Calculations on AgAlSiTe4 (I-4) (+0.8% uniaxial strain along [001]) with r2SCAN meta-GGA yield an electron band mass of 0.50 m0.
Calculations on trigonal Sr₂MgTe₃ (P3̄m1) with WC yield an electron band mass of 0.36 m0.
With DFT-LDA, we obtain for Li3TaO4 (Pmn21) (at 5 GPa) an electron band mass of 1.01 m0.
Calculations on InSnCrF6 (P3) with r2SCAN+rVV10 (remark: doubtful) yield an electron band mass of 1.18 m0.
Calculations on rhombohedral perovskite BiAlO₃ ((101̄0) biaxial strain, ε = +1%) with GGA-PBEsol yield an electron band mass of 0.38 m0.
With rev-vdW-DF2, we obtain for rhombohedral LaInSe₃ (R3m) an electron band mass of 0.26 m0.
With BLYP, we obtain for rhombohedral HgAl₄As₄Se (R3m) (same cell size and shape as HgGa₄As₄Se) an electron band mass of 0.11 m0.
With mBJ, we obtain for BaIn4O7 (Pmmn) an electron band mass of 0.39 m0.
Calculations on orthorhombic Li₂HgGeS₂Se₂ (Fmm2) with DFT-LDA yield an electron band mass of 0.16 m0.
With WC, we obtain for rhombohedral Ca₂AuP (R3m) an electron band mass of 0.46 m0.
With vdW-DF2, we obtain for tetragonal Mg₄ZnSeTe₄ (I4̄m2) an electron band mass of 0.15 m0.
With GGA-PBEsol, we obtain for orthorhombic In₃Al₄As₆Sb (Imm2) (same cell size and shape as Ga₃Al₄As₆Sb) an electron band mass of 0.11 m0.
Calculations on Y2SnTe4 (Cm) with GLLB-SC yield an electron band mass of 0.38 m0.
With AK13, we obtain for tetragonal LiFeS₂ (I4̄2d) an electron band mass of 2.04 m0.
With r2SCAN+SOC, we obtain for CsBiSSe (R3m) (+1.6% biaxial strain in the (0001) plane, other dimensions held) an electron band mass of 0.25 m0.
With r2SCAN meta-GGA, we obtain for rhombohedral Lu₆TeO₁₂ (R3̄) an electron band mass of 0.65 m0.
With PBEsol+D3, we obtain for cubic spinel germanium nitride an electron band mass of 0.39 m0.
Calculations on orthorhombic Ba₃ZrTi₂O₉ (Pmm2) ((010) biaxial strain, ε = +2%) with DFT-LDA yield an electron band mass of 0.71 m0.
Calculations on triclinic C₅H₆N₂O₅ (P1̄) (+2.4% biaxial (001) strain at constant perpendicular cell length) with r2SCAN+D3(BJ) (remark: doubtful) yield an electron band mass of 6.00 m0.
With TASK, we obtain for orthorhombic C₄H₁₁NO₂Te (Pmn2₁) an electron band mass of 1.20 m0.
Calculations on monoclinic Ba₂Bi₂O₇ (C2/m) ((010) biaxial strain, ε = -2.4%) with GGA-PBEsol yield an electron band mass of 0.56 m0.
Calculations on monoclinic MnGe₃SSe₃ (Cm) with LMBJ (remark: not the ground state; doubtful) yield an electron band mass of 0.22 m0.
With SCAN, we obtain for monoclinic YCuS₂ (C2/m) (same cell size and shape as YCuSe₂) (remark: doubtful) an electron band mass of 0.96 m0.
With GGA-PBEsol, we obtain for monoclinic Li₂CdTe₂ (P2₁/m) (pressurized to 0.5 GPa) an electron band mass of 0.34 m0.